Computed values

a-HfO₂ (6.7 OH/nm²), trimethylgallium adsorbed on a full inhibitor layer of aniline (bound by aniline + OH* → C6H6N* + H2O; 4.2 per nm²), less one molecule per cell,, lateral cell area: 1.19 nm² by transition-state theory on HSE06-D3(BJ)//r2SCAN+rVV10 (remark: not checked against measurements; one patch of a glass that a learned potential made; with estimated vibrations) → activation energy for molecular desorption from the Arrhenius equation at 250 °C 0.65 eV, lg(k_des/s⁻¹), molecular desorption, T = 150 °C 8.3, lg(k_des/s⁻¹), molecular desorption, T = 250 °C 9.8, lg(k_des/s⁻¹), molecular desorption, T = 350 °C 10.8